formula & space group & case & theory & result \\
\hline
SnHfO3 & R3m & started as R3c & rSCAN & relative energy vs. the R3m polymorph 0.17 meV/atom \\
Ta2Zr2VN5 & P-6m2 & on the lattice of Ta2Nb2VN5 & GGA-PBEsol & phonon-limited basal-plane resistivity at 300 K 21.46 μΩ-cm; phonon resistivity ρph parallel to c at T = 300 K 81.83 μΩ-cm; λe-ph 0.325; electron mean free path (EMFP) at 300 K 6.418 nm \\